| Formula | Case | Method | Remark | ETS(covered) − ETS(clean), both relative to the gas phase [eV] |
|---|---|---|---|---|
| surface reaction Ru(chd)(CO)₃* -> Ru(cyclo[CH₂CHCHCHCHCH])(CO)₃* + H* on the (101̄5) surface of Ru precovered with 5.9 CO per nm² | 1.69 nm² cell, chd: 1,3-cyclohexadiene | optB88-vdW//rev-vdW-DF2 | the same calculation in rev-vdW-DF2 missed its lab check on clean surfaces' barriers; the barrier may be far too high, as the path may not begin at the reactant's lowest pose; the clean surface was searched harder than the layer; it binds differently on the clean surface; the clean surface's cell may differ in width | 0.81 |
| CH₃CH₂OH* → CH₃CH₂O* + H* on Mo(110) already carrying 8.9 × 10¹⁴ Cl adatoms/cm² | 1.12 nm² cell | RPBE//rev-vdW-DF2 | it binds differently on the clean surface | 1.75 |
| reaction Rh(acac)(cod)* → Rh(cyclo[CH2CH2CHCHCH2CHCHCH])(acac)* + H* on Rh(111) precovered with 23.5 B per nm² | 1.57 nm² cell, acac: acetylacetonate, cod: 1,5-cyclooctadiene | RPBE//rev-vdW-DF2 | the layer has a lower arrangement that the search missed; the surface itself rearranges; the search may have missed a lower arrangement of the layer; it binds differently on the clean surface | 0.25 |
| reaction Ir(MeCp)(cod)* + O* → Ir(cyclo[CCH2CH2CHCHCH2CH2CH])(MeCp)* + OH* on Ir(111) precovered with 7.4 O per nm² | 1.61 nm² cell, cod: 1,5-cyclooctadiene | rev-vdW-DF2 | this method missed its lab check on clean surfaces' barriers; it binds differently on the clean surface; the clean surface's cell may differ in width | 0.90 |